Q: What does DFT-r2SCAN give for C₂In₂Nb₃Zr in P3m1?
A: The magnetic moment per atom is 0.00 Bohr magnetons per atom.

Task: estimate the DFT-HSE06 result for Tl2MgF4 in I4/mmm.
Answer: calculated band gap 4.70 eV

Q: What does r2SCAN+U give for stibivanite-2O (O₅Sb₂V) (remark: without LO-TO splitting)?
A: The ω_max(Γ) is 1015 1/cm.

Q: What does r2SCAN+rVV10 give for Bi₂CaSe₄ in R3̄m?
A: The κph,a (300 K, r2SCAN BTE) is 3.14 W/mK, the κph(300 K) parallel to b from the Peierls–Boltzmann equation at the r²SCAN level is 3.14 W/mK, the lattice thermal conductivity along the c axis at 300 K (BTE, r2SCAN) is 0.92 W/mK, the Λ at κ_cum/κL = 0.5 (r2SCAN phonon BTE, 300 K) is 24.4 nm, the four-phonon (4ph) share of scattering among the phonons responsible for heat transport at 300 K from the Peierls–Boltzmann equation in r2SCAN is 7.8 % and the lattice thermal conductivity along the most conductive direction at 300 K (BTE, r2SCAN) is 3.14 W/mK.

Q: What does r2SCAN+rVV10 give for chalcopyrite lithium gallium telluride?
A: The lattice thermal conductivity along the most conductive direction at 300 K (BTE, r2SCAN) is 7.19 W/mK.

Task: estimate the DFT-r2SCAN result for La₅Se₇ in C2/m.
Answer: E_form -2.31 eV per atom

Q: What does r2SCAN+U give for beta-chromium(III) phosphate?
A: The magnetic moment per atom is 0.00 Bohr magnetons per atom.

Q: What does r2SCAN+rVV10 give for BiSbTe₃ in R3m?
A: The mean atomic volume is 34.0 Å3/atom.

Task: estimate the DFT-r2SCAN result for the (111̄) F₇HgNa₃ surface in Cm (remark: may be polar).
Answer: E_surf 0.31 J/m2

Task: estimate the Boltzmann equation in r2SCAN+U result for Ca₂Cu₃O₅ in Cmmm.
Answer: off-diagonal share of the phonon thermal conductivity at 300 K in an r2SCAN+U BTE calculation 11.79 % and mean fractional phonon linewidth ⟨Γ/ω⟩ at T = 300 K from r²SCAN+U 3.6 %

Task: estimate the r2SCAN+U result for cobalt(III) phosphate (CoPO₄) in Cc.
Answer: E_form -1.89 eV per atom

Q: What does Boltzmann equation in r2SCAN give for OPdY₃ in Cmcm?
A: The fractional contribution of intermode tunnelling to κph at T = 300 K from the phonon Boltzmann equation in r2SCAN is 9.02 % and the ⟨Γ/ω⟩ (phonon BTE, r2SCAN, 300 K) is 3.58 %.

Task: estimate the DFT-r2SCAN result for Ge₃Ni₂Sc₂ in Cmcm.
Answer: r2SCAN plasma frequency 2.32 eV, ρ(300 K) for 8 nm × 8 nm wire from r2SCAN 62.4 μΩ·cm, electrical resistivity due to phonon scattering at 77 K, calculated with Ziman's formula and the r2SCAN functional 8.64 μΩ·cm, r2SCAN Drude scattering time τ at 300 K 14.8 fs, r2SCAN relative temperature coefficient of the electron-phonon resistivity, d(ln ρ)/dT, at 300 K 0.369 % per K and ratio of the largest to the smallest principal resistivity 2.41

Task: estimate the Boltzmann equation in r2SCAN result for In₂O₆SnZn in R3.
Answer: fractional contribution of intermode tunnelling to κph at T = 300 K from the phonon Boltzmann equation in r2SCAN 4.27 %, κph anisotropy ratio (max/min, 300 K, r2SCAN-BTE) 1.06, κ_lat along the lowest-conductivity axis (T = 300 K, BTE, r²SCAN) 6.73 W/mK, ⟨Γ/ω⟩ (phonon BTE, r2SCAN, 300 K) 2.08 % and avg. lattice thermal conductivity (LTC) at 300 K with the r2SCAN meta-GGA 7 W/mK

Task: estimate the r2SCAN, from the Fermi surface result for Ti4Ga5Al in P4/m.
Answer: average Drude plasma frequency 3.50 eV

Q: What does r2SCAN+rVV10 give for Cl₃RbZn in Cmc2₁?
A: The mass density is 3.12 g/cm^3, the energy above the lowest-energy combination of other phases is 5 meV/atom and the cohesive energy is 3.11 eV per atom.

Task: estimate the DFT-r2SCAN result for the (112̄1) BF₃Mg₃O₃ surface in P6₃/m.
Answer: E_surf 1.04 J/m2

Task: estimate the DFT-PBEsol result for AsCoV in Pnma.
Answer: mean atomic volume 12.4 Å3/atom

Task: estimate the DFT-HSE06 result for Cd₃Se₄Zn in P4̄3m (temperature: 300).
Answer: BTE-predicted c-direction phonon thermal conductivity κph at 300 K in HSE06 6.88 W/mK

Task: estimate the DFT-r2SCAN result for Sr2In2O5 in Pbcm.
Answer: E_form -2.30 eV per atom

Q: What does DFT-r2SCAN give for IrLiO₈Pr₄ in Cmmm?
A: The mass density is 7.38 g/cm^3 and the energy above the lowest-energy combination of other phases is 20 meV/atom.

Q: What does DFT-PBEsol give for Ca₃Ga₂Ge₂O₁₂Si in I4₁/acd (temperature: 300)?
A: The 4ph share of the total scattering rate of heat-carrying phonons in a PBEsol phonon BTE calculation at 300 K is 4.3 % and the MFP above which phonons contribute half of κL at 300 K from the Boltzmann transport equation with PBEsol is 78.0 nm.

Q: What does r2SCAN+rVV10 give for Cu2MgSiSe3S in Cm?
A: The E_form is -0.68 eV per atom.

Q: What does DFT-r2SCAN give for CaMg2Cu9 in P63/mmc?
A: The E_form is -0.12 eV per atom.

Q: What does BSE on r2SCAN give for S₄Sn₃Sr in R3̄m?
A: The linear dichroism in S K-edge XAS is 0.09 Mb and the BSE core-exciton binding energy of the first S K-edge peak is -1.6 eV.

Task: estimate the r2SCAN+rVV10 result for Ba₄O₁₀Zr₃ in I4/mmm.
Answer: mass density 6.15 g/cm^3, energy above the lowest-energy combination of other phases 0 meV/atom and cohesive energy 6.81 eV per atom

Task: estimate the DFT-r2SCAN result for MgTe in F-43m.
Answer: rigidity modulus 14 GPa and Young's modulus 37 GPa

Task: estimate the Boltzmann equation in r2SCAN+U result for BiNiO₄ in I4₁md.
Answer: off-diagonal share of the phonon thermal conductivity at 300 K in an r2SCAN+U BTE calculation 3.53 % and mean fractional phonon linewidth ⟨Γ/ω⟩ at T = 300 K from r²SCAN+U 1.6 %

Q: What does r2SCAN+U give for Dy₂O₅V in Pnma?
A: The E_form is -3.51 eV per atom.

Q: What does r2SCAN+rVV10 give for aluminate sodalite Al₆O₁₂SeSr₄?
A: The calculated band gap is 3.45 eV.

Q: What does r2SCAN+U+rVV10 give for magnesium bromide (MgBr₂) in P3̄m1 (temperature: 300)?
A: The largest principal value of the r2SCAN+U BTE lattice thermal conductivity tensor at 300 K is 6.20 W/mK, the orientation-averaged κph at 300 K with all elements monoisotopic (Boltzmann transport, r2SCAN with a Hubbard U correction) is 4.49 W/mK, the 4-phonon to total scattering rate ratio τ_4ph⁻¹/τ_tot⁻¹ for heat-carrying modes (phonon BTE, r2SCAN+U, 300 K) is 9.2 %, the mean free path at which the normalized cumulative κph reaches 0.5 at 300 K in r²SCAN+U BTE calculations is 17.3 nm, the lattice thermal conductivity along the a axis at 300 K from the Boltzmann transport equation with r2SCAN+U is 6.20 W/mK and the b-axis κL at 300 K from the phonon BTE with r2SCAN+U is 6.20 W/mK.

Q: What does r2SCAN, from the Fermi surface give for C₃Hf₂OZr₂ in R3̄m?
A: The average Drude plasma frequency is 4.52 eV.